Calculations on the reaction Cl(g) → Cl(surface) on diamond(100)(2×1) + 2.0 Cl/nm², adsorbed on the bare symmetric-dimer surface (1.01 nm² supercell) with RPBE//r2SCAN+rVV10 (remark: r2SCAN+rVV10 missed its lab check on metals; r2SCAN+rVV10's magnetism here may be an artefact) yield a cumulative average reaction energy up to this coverage, starting from zero of -2.98 eV.
Calculations on the reaction HBr(g) → HBr(surface, split or whole) on initially bare GaAs(110) surface at HBr coverage of 6.7 nm⁻² (1.35 nm² supercell) with rev-vdW-DF2//r2SCAN+rVV10 (remark: r2SCAN+rVV10 missed its lab check on metals; a rebuilt layer, which a real surface needn't reach) yield a cumulative average reaction energy up to this coverage, starting from zero of -1.02 eV and a mean energy change of the reaction on going from 4.4 nm⁻² to this coverage of -0.29 eV.
With r2SCAN+rVV10, we obtain for the reaction Br(g) → Br(surface) on Si(111)(2×2) + 15.6 Br/nm², adsorbed on the bare adatom–rest-atom surface (1.53 nm² supercell) (remark: this method missed its lab check on metals; a rebuilt layer, which a real surface needn't reach) a cumulative average reaction energy up to this coverage, starting from zero of -2.75 eV.
With RPBE//r2SCAN+rVV10, we obtain for the reaction HI(g) → I(surface) + 1/2 H2(g) on initially bare W(110), after adsorbing 3.5 I per nm² (0.85 nm² cell) (remark: r2SCAN+rVV10 missed its lab check) a cumulative average reaction energy up to this coverage, starting from zero of -1.89 eV.
Calculations on the reaction HCl(g) → HCl(surface, split or whole) on rearranged amorphous SiO2 with free OH groups after adsorption of 4.1 HCl/nm² (1.45 nm² supercell) with r2SCAN+rVV10 (remark: not checked against measurements; a rebuilt layer, which a real surface needn't reach; its edge-sharing tetrahedra may be unusually reactive; one patch of a glass that a learned potential made) yield a cumulative average reaction energy up to this coverage, starting from zero of -0.96 eV and a mean energy change of the reaction on going from 2.8 nm⁻² to this coverage of -0.33 eV.
With RPBE//r2SCAN+rVV10, we obtain for the reaction O(g) → O(surface) on Ge(111), with one H on each top Ge atom, after adsorbing 7.2 O per nm² (1.25 nm² cell) (remark: r2SCAN+rVV10 missed its lab check on metals) a cumulative average reaction energy up to this coverage, starting from zero of -5.19 eV.
Calculations on the reaction HF(g) → F(surface) + 1/2 H2(g) on niobium (110) surface, bare before adsorption, with 6.5 × 10¹⁴ F atoms/cm² adsorbed (0.92 nm² supercell) with rev-vdW-DF2//r2SCAN+rVV10 (remark: r2SCAN+rVV10 missed its lab check) yield a cumulative average reaction energy up to this coverage, starting from zero of -2.08 eV.
Calculations on the reaction H2S(g) → S(surface) + H2(g) on rhodium (111) surface, bare before adsorption, with 4.0 × 10¹⁴ S atoms/cm² adsorbed (0.75 nm² supercell) with rev-vdW-DF2//r2SCAN+rVV10 (remark: r2SCAN+rVV10 missed its lab check; r2SCAN+rVV10's magnetism here may be an artefact) yield a cumulative average reaction energy up to this coverage, starting from zero of -2.32 eV.
With r2SCAN+rVV10, we obtain for the reaction HI(g) → I(surface) + 1/2 H2(g) on initially bare TiN(100), after adsorbing 5.6 I per nm² (0.71 nm² cell) (remark: not checked against measurements) a cumulative average reaction energy up to this coverage, starting from zero of -1.78 eV.
With rev-vdW-DF2//r2SCAN+rVV10, we obtain for the reaction Cl(g) → Cl(surface) on gold (111) surface, bare before adsorption, with 6.9 × 10¹⁴ Cl atoms/cm² adsorbed (0.87 nm² supercell) (remark: r2SCAN+rVV10 missed its lab check; a rebuilt layer, which a real surface needn't reach) a cumulative average reaction energy up to this coverage, starting from zero of -2.40 eV.
With RPA@PBEsol//r2SCAN+rVV10, we obtain for the reaction HF(g) → HF(surface, split or whole) on GaN(0001), with NH2 on three in four of the top Ga atoms and NH3 on the rest, after adsorbing 7.6 HF per nm² (1.05 nm² cell) (remark: not checked against measurements; the polar slab has an unscreened field) a cumulative average reaction energy up to this coverage, starting from zero of -1.22 eV.
With HSE06//r2SCAN+rVV10, we obtain for the reaction O(surface) + 2 HF(g) → 2 F(surface) + H2O(g) on F-substituted TiO2-terminated tetragonal SrTiO3(001), initially bare, with 5.0 O per nm² each swapped for 2 F (1.21 nm² supercell) (remark: not checked against measurements; a rebuilt layer, which a real surface needn't reach; the slab may be too thin) a cumulative average reaction energy up to this coverage, starting from zero of -2.29 eV and a mean energy change of the reaction on going from 2.5 nm⁻² to this coverage of -2.21 eV.
Calculations on the reaction Cl(g) → Cl(surface) on rearranged bare β-Si3N4(0001) after chlorine adsorption to a coverage of 5.3 nm⁻² (1.50 nm² supercell) with RPBE//r2SCAN+rVV10 (remark: not checked against measurements; a rebuilt layer, which a real surface needn't reach; its edge-sharing tetrahedra may be unusually reactive) yield a cumulative average reaction energy up to this coverage, starting from zero of -3.10 eV.
Calculations on the reaction HI(g) → I(surface) + 1/2 H2(g) on initially bare 4H-SiC(11-20) slab + 1.9 I nm⁻² (1.07 nm² supercell) with r2SCAN+rVV10 (remark: this method missed its lab check on metals) yield a cumulative average reaction energy up to this coverage, starting from zero of -1.53 eV.
With rev-vdW-DF2//r2SCAN+rVV10, we obtain for the reaction HCl(g) → Cl(surface) + 1/2 H2(g) on tantalum (110) surface, bare before adsorption, with 1.1 × 10¹⁴ Cl atoms/cm² adsorbed (0.92 nm² supercell) (remark: r2SCAN+rVV10 missed its lab check) a cumulative average reaction energy up to this coverage, starting from zero of -2.50 eV.
Calculations on the reaction 1/2 O2(g) → O(surface) on O/InP(110) with 8.2 O atoms nm⁻² adsorbed on the originally clean surface (1.47 nm² supercell) with r2SCAN+rVV10 (remark: this method missed its lab check on metals; a rebuilt layer, which a real surface needn't reach) yield a cumulative average reaction energy up to this coverage, starting from zero of -3.10 eV and a mean energy change of the reaction on going from 4.1 nm⁻² to this coverage of -3.12 eV.